Simulation summary

| formula | case | functional | remark | result |
|---|---|---|---|---|
| amorphous Si2N2O with 1.7 NH2, 3.4 OH and 3.4 NH per nm² | reaction O-H* + GeCl4 → O-GeCl3* + HCl, 1.18 nm² cell | r2SCAN+rVV10 | its edge-sharing tetrahedra may be unusually reactive; one patch of a glass that a learned potential made; the slab has a lower form | d(Ge–O) of the new bond in the product 1.72 angstrom |
| Al(C2H5)2Cp adsorbed on Al-terminated γ-TiAl(110) | - | optB88-vdW//rev-vdW-DF2 | the same calculation in rev-vdW-DF2 missed its lab check on binding energies; some starts fell apart, so it may be short-lived | harmonic Gibbs free energy of adsorption at 10 Pa and 200 °C 0.31 eV; harmonic Gibbs free energy of adsorption at 10 Pa and 300 °C 0.61 eV; harmonic Gibbs free energy of adsorption at 10 Pa and 400 °C 0.92 eV |
| GaAs | substitutional Fe impurity at the Ga site (FeGa) | DD-RSH-CAM | this method missed its lab check on levels | E_ZPL (electron capture, initial charge 0) 1.16 eV |
| shorted metal-ferroelectric-metal structure of Pca2_1 Hf0.5Zr0.5O2(001) with Pt(110) as top and bottom electrodes | 8 cation planes thick, ordered alloy, fcc Pt strained to fit the film, abrupt single-domain model, polarization counted from cubic fluorite, polarized from bottom to top, with one O vacancy in the outermost layer at the bottom interface, one per 79 Å², neutral cell, planes counted from the interface that the polarization points away from | r2SCAN+rVV10 | not checked against measurements; the electrode is strained by up to 5.7%; an electrode reconstructed | defect-induced Δ(E_band − EF) in cation plane 1 -0.02 eV; defect-induced Δ(E_band − EF) in cation plane 2 -0.07 eV; defect-induced Δ(E_band − EF) in cation plane 3 -0.06 eV; defect-induced Δ(E_band − EF) in cation plane 4 -0.04 eV; defect-induced Δ(E_band − EF) in cation plane 5 -0.03 eV; defect-induced Δ(E_band − EF) in cation plane 6 -0.01 eV |
| first transition state in the aqueous oxidation of the Si-Si bond of SiH(OSiH3)2-SiH3 (a cluster model of silicon's native oxide) by peracetic acid | 3 further explicit waters, etchant at 1 mol/L, multistep oxidation; at this point: Si-O forms and 2 H transfers | B3LYP-D4/C-PCM | - | interatomic distance r(Si-Si) for the bond to the departing group 2.365 angstrom; imaginary frequency magnitude 533 cm^-1; bond-forming Si–O distance 1.935 angstrom; entering group–reaction centre–leaving group angle 91 deg |
| amorphous SiO2 film surface with an areal OH density of 4.1/nm² | reaction O-H* + Hf(MeCp)2Me2 → O-Hf(MeCp)2Me* + CH4 (Hf(MeCp)2Me2 = dimethylbis(methylcyclopentadienyl)hafnium) at a full inhibitor layer of (dimethylamino)trimethylsilane (bound by SiMe3(NMe2) + H* → SiC3H9* + C2H7N; 2.8 per nm²), 1.45 nm² supercell, gas pressure 10 Pa | transition-state theory on ωB97M-V//r2SCAN+rVV10 | not checked against measurements; a spectator ligand has slipped on or left its metal; from a constrained structure, not a true saddle; one patch of a glass that a learned potential made; the slab has a lower form; with estimated vibrations | common logarithm of the net per-site reaction rate in s⁻¹ at 150 °C, competition from other reactions ignored -21.0; common logarithm of the net per-site reaction rate in s⁻¹ at 250 °C, competition from other reactions ignored -17.5; common logarithm of the net per-site reaction rate in s⁻¹ at 350 °C, competition from other reactions ignored -15.0 |
| Si(100)-(2×1):F with one F per dimer Si atom | one impact of a neutral 15 eV Ar atom, incident along the normal, aimed at a point 0.1 Å from the highest Si atom, on a line that passes 0.59 Å from F 1.5 Å above the top and 0.10 Å from Si at the top, slab at 0 K, at the moment of the greatest force on the projectile | HSE06 on r2SCAN geometries | not checked against measurements; one trajectory, not a mean | potential energy referenced to the undisturbed surface and a distant projectile 5.18 eV |
| gas-phase ion-pair formation e⁻ + Mo(NtBu)F → MoF⁻ + NtBu⁺ (rearranged) + e⁻ | - | B2GP-PLYP-D3(BJ)//ωB97X-D3(BJ) | not checked against measurements; a ground state's spin is unsure | thermochemical onset at 0 K 10.34 eV |
| hexagonal ZnO (P63mc) in which Sb substitutes for 1.39% of the Zn (dopant concentration 5.9×10²⁰ cm⁻³) | ordered doping, neutral 3m-symmetry centers, lattice parameters constrained to undoped r2SCAN values, excluding spin-orbit coupling | r²SCAN | not checked against measurements; another form is close in energy, and other methods may prefer it | ΔE of the lowest split CBM level (doped minus undoped) -0.863 eV; CB-edge spectral weight in the lowest split level 32 %; ΔE of the second-lowest split CBM level (doped minus undoped) 0.319 eV; spectral weight of the second-lowest sublevel of the split CBM 67 % |
| amorphous indium-zinc oxide (1:3 In:Zn) | O atom (of a hydroxyl; neighbours Zn at 1.98 Å (which has 4 O), In at 2.28 Å (5 O); H at 0.987 Å; 0.99 Å from the defect) at interstitial H (charge +1; as a hydroxyl; nearest metals Zn at 2.3 Å, In at 2.7 Å, Zn at 2.7 Å, Zn at 2.8 Å and In at 2.8 Å), spectrum broadened by 1 eV, photon energies calibrated using the experimental ZnO peak | LAK with a full core hole on r2SCAN geometries | not checked against measurements; a learned potential made the glass | cross section at the 1st of 2 maxima in the O K-edge NEXAFS spectrum 0.69 Mb; O K-edge XANES peak height (absolute cross section, 2nd of 2 peaks) 1.48 Mb |
| Li vacancy on Li-terminated L12 Al3Li(100) | most stable of the surface-atom displacements tried in the original surface cell | PBEsol | the same calculation in r2SCAN missed its lab check on pure metals' adatoms; its lowest form is Al vacancy plus Al on Li's site; this form of the face wouldn't be stable in equilibrium | migration energy barrier 0.50 eV; sum of formation and migration energies for diffusion, stoichiometric composition at 300 °C 0.78 eV; saddle-point energy relative to the unreconstructed defect 0.06 eV |
| surface reaction SiHCl3* → SiCl3* + H* on the Si-terminated PtSi(011) surface (axes b < a < c) | - | optB88-vdW//rev-vdW-DF2 | not checked against measurements | reaction energy relative to isolated adsorbed species, without coadsorbate interactions -1.28 eV |